Calculated properties

[MACE-MPA-0 (machine-learned potential)] Mn5Co2 (001) in C2/c, 12.4 Å thick: surface energy σ = 2.88 J/m^2
[hybrid DFT (HSE06)] LiYF4 (101) in I41/a, 9.3 Å thick (remark: doubtful: the cell's symmetry or starting geometry may have kept it from a lower structure): surface energy σ = 1.00 J/m^2
[hybrid DFT (HSE06)] RhPdAs (100) in P4/nmm, 9.6 Å thick (remark: doubtful: it includes the strain energy of another functional's geometry): surface energy σ = 1.41 J/m^2
[DFT (LDA)] Fe2PdNi6 (001) in C2/m, 7.1 Å thick (remark: doubtful: it includes the strain energy of another functional's geometry): surface energy σ = 3.44 J/m^2
[sX-LDA] Mg3N2 (11-20) in R-3c, 10.8 Å thick (remark: doubtful: it includes the strain energy of another functional's geometry): surface energy σ = 1.81 J/m^2
[DFT (PBEsol)] Hf4AuC2P (11-20) in P-6m2, 8.3 Å thick: surface energy σ = 2.30 J/m^2
[BEEF-vdW] Rh3Pt (100) in I4/mmm, 7.6 Å thick (remark: doubtful: it includes the strain energy of another functional's geometry): surface energy σ = 2.22 J/m^2
[hybrid DFT (HSE06)] K2Li2SnTe4 (110) in Fmm2, 13.0 Å thick (remark: doubtful: it includes the strain energy of another functional's geometry): surface energy σ = 0.19 J/m^2